Simulation summary

Formula, System, Theory, Shortest bond of Sr (at its best place at the wall) [Å], Bader charge of Sr (at its best place at the wall) [e], Shortest bond of Sr (in its preferred domain) [Å], Bader charge of Sr (in its preferred domain) [e]
polar orthorhombic Pca2₁ Hf0.5Zr0.5O2 with Sr on an Hf site paired with a vacant O site at the 180° domain wall on (010), "with the tetragonal pattern reversed and the polar layers in register, which is locally Pbca, cations ordered in planes that alternate along c, charge 0, defect at (0, 0, 0) and (0.25, -0.25, 0.25) of the non-polar parent's cell, 3-fold O site, one defect per 53 Å² of wall", r2SCAN+rVV10, 2.25, 1.57, 2.24, 1.57
Sr-for-Zr substitution at the (010)-plane 180° ferroelectric domain wall in o-phase (Pca2_1) ZrO2, "Pbca-type wall (tetragonal X_2⁻ mode changes sign, polar layers in register), net charge -2, defect at fractional position (0, 0, 0) of the nonpolar parent, wall area 54 Å² per defect", r2SCAN+rVV10, 2.28, 1.59, 2.27, 1.58